Simulation summary

| Compound | Space group | Functional | Remark | Formation energy per atom [eV per atom] |
|---|---|---|---|---|
| AlPOSe3 | P1 | RPA@r2SCAN | - | -0.97 |
| BiSb3Te6 | Pm | r2SCAN+D3(BJ) | - | -0.16 |
| SrCu2SiS4 | I-42m | SevenNet-0 (machine-learned potential) | - | -0.89 |
| LaAl2C2 | P-3m1 | PBEsol | - | -0.29 |
| LiNaAg2Se2 | P-3m1 | PET-OMAD-S (machine-learned potential) | - | -0.57 |
| Ti2IClBr4 | Pm | r²SCAN | doubtful: it includes the strain energy of another functional's geometry | -1.56 |
| CdMg5S4Te2 | P3m1 | SevenNet-0 (machine-learned potential) | - | -1.07 |
| SrMnRhP2 | I-4m2 | r²SCAN | - | -0.91 |
| Sn3TiS7Te | P3m1 | r2SCAN+D3(BJ) | - | -0.75 |
| LaNi2PN | Cmcm | SOGGA11 | - | -0.88 |
| RbLi2ScAs2 | P-3m1 | r²SCAN | - | -0.98 |
| Ir4SbAs3Se4 | R3 | PBEsol | - | -0.51 |
| YPt6B2 | P6/mmm | SevenNet-0 (machine-learned potential) | - | -0.65 |
| MgSb2F8 | C2/m | rVV10 | - | -2.77 |
| Cs4Li4PoTe3 | I4mm | r²SCAN | - | -1.23 |
| V4ZnC2Sb | P-6m2 | SevenNet-0 (machine-learned potential) | - | -0.37 |
| Ta2Nb3Bi | Amm2 | SevenNet-l3i5 (machine-learned potential) | doubtful: it relaxed to a cell whose proportions differ from the given one's by over 8% | 0.19 |
| K3HF2 | P-3m1 | RPA@r2SCAN | - | -2.04 |
| double perovskite Ba2ScNbO6 | Fm-3m | LDA | doubtful: it includes the strain energy of another functional's geometry | -3.52 |
| Hf4C3O | Cmmm | vdW-DF | - | -1.55 |
| Ti2Te5Se | Pm | r²SCAN | doubtful: it includes the strain energy of another functional's geometry | -0.62 |
| MgCu3B | P63/mmc | LAK | doubtful: it includes the strain energy of another functional's geometry | 0.13 |
| GaBiIn2S6 | Cm | r2SCAN+rVV10 | doubtful: it includes the strain energy of another functional's geometry | -0.65 |
| M'-LuTaO4 | P2/c | AM05 | doubtful: it includes the strain energy of another functional's geometry | -3.40 |